crystal  symmetry  method  result
KPt3AlO8  Cm, monoclinic  DFT (r2SCAN)  K 3p orbital occupancy per atom 6.0; centroid of the occupied K 3p PDOS (E_VBM = 0) -13.01 eV; Pt 5d orbital occupancy per atom 7.6; centroid of the occupied Pt 5d PDOS (E_VBM = 0) -4.03 eV; Al 3p orbital occupancy per atom 0.6; centroid of the occupied Al 3p PDOS (E_VBM = 0) -4.55 eV
HfAu4Ga  Cmmm, orthorhombic  DFT (r2SCAN)  Hf 5d orbital occupancy per atom 3.1; E_F-referenced center of mass of the occupied Hf 5d partial DOS -3.61 eV; Au 5d orbital occupancy per atom 9.6; E_F-referenced center of mass of the occupied Au 5d partial DOS -5.43 eV; Ga 4s orbital occupancy per atom 1.4; E_F-referenced center of mass of the occupied Ga 4s partial DOS -7.11 eV
C7H6AgF3N2O2  P-1  r²SCAN+rVV10  Ag 4d orbital occupancy per atom 9.9; centroid of the occupied Ag 4d PDOS (E_VBM = 0) -1.94 eV; C 2p orbital occupancy per atom 2.4; centroid of the occupied C 2p PDOS (E_VBM = 0) -6.08 eV; O 2p orbital occupancy per atom 4.7; centroid of the occupied O 2p PDOS (E_VBM = 0) -4.11 eV
SmCo2In  Pmma, orthorhombic  DFT (r2SCAN)  Sm 5d orbital occupancy per atom 2.4; E_F-referenced center of mass of the occupied Sm 5d partial DOS -2.36 eV; Co 3d orbital occupancy per atom 7.7; E_F-referenced center of mass of the occupied Co 3d partial DOS -2.74 eV; In 5s orbital occupancy per atom 1.2; E_F-referenced center of mass of the occupied In 5s partial DOS -6.05 eV
C17H20O  Cc, monoclinic  r²SCAN+rVV10  C 2p orbital occupancy per atom 2.9; centroid of the occupied C 2p PDOS (E_VBM = 0) -5.16 eV; H 1s orbital occupancy per atom 0.7; centroid of the occupied H 1s PDOS (E_VBM = 0) -5.70 eV; O 2p orbital occupancy per atom 4.3; centroid of the occupied O 2p PDOS (E_VBM = 0) -4.88 eV
LaMgCu4Al2  R-3m, rhombohedral  DFT (r2SCAN)  Al 3p orbital occupancy per atom 2.9; E_F-referenced center of mass of the occupied Al 3p partial DOS -2.83 eV
Sb3Te2S  P-3m1  r²SCAN+rVV10  Sb 5s orbital occupancy per atom 1.9; E_F-referenced center of mass of the occupied Sb 5s partial DOS -9.26 eV; Sb 5p orbital occupancy per atom 2.8; E_F-referenced center of mass of the occupied Sb 5p partial DOS -4.06 eV; Te 5s orbital occupancy per atom 1.9; E_F-referenced center of mass of the occupied Te 5s partial DOS -11.70 eV
Fe2Cr3O12  P-1  r²SCAN+U  Fe 3d orbital occupancy per atom 5.6; centroid of the occupied Fe 3d PDOS (E_VBM = 0) -5.64 eV; Cr 3d orbital occupancy per atom 3.9; centroid of the occupied Cr 3d PDOS (E_VBM = 0) -3.77 eV; O 2p orbital occupancy per atom 4.7; centroid of the occupied O 2p PDOS (E_VBM = 0) -2.42 eV